Computed values

| formula | case | functional | remark | Fermi level above the 4H-SiC VBM at which charge states +1 and 0 have equal formation energy [eV] |
|---|---|---|---|---|
| F at an O vacancy near the interface of SiO$_2$ with the polar faces of 4H-SiC | 0.7 Å from interface 2 on the amorphous SiO$_2$ side, C-face (000$\bar{1}$) 4H-SiC/SiO$_2$ interface | TASK | one site in one model; one charge is only metastable; its depth differs with its charge; the same calculation in HSE06 missed its lab check | -0.79 |